rhombohedral Br (elemental bromine) in R-3m; HSE06+D3; calculated E<sub>g</sub> (direct) 2.183 eV
CuSbSn in F-43m; DFT-LDA (remark: without LO-TO splitting); highest phonon wavenumber at q = 0 (without LO–TO splitting) 117 cm-1